Formula  System  Theory  Remark  Oxygen-17 quadrupolar coupling C_Q [MHz]  EFG asymmetry parameter η
amorphous InGaZnO$_{4}$  O atom (bonded to 3 In and 1 Ga; 2.72 Å from the defect) at interstitial H (charge -1; as a hydroxyl; nearest metals Zn at 2.5 Å, Ga at 2.6 Å, Ga at 2.6 Å, Zn at 2.7 Å and In at 3.0 Å)  r²SCAN  such values missed their lab check; a learned potential made the glass; it may ionize in a larger cell; metals trap two of the electrons, and in HSE06 such forms are almost never as stable as charge +1; includes a lasting rearrangement of the glass  1.56  0.10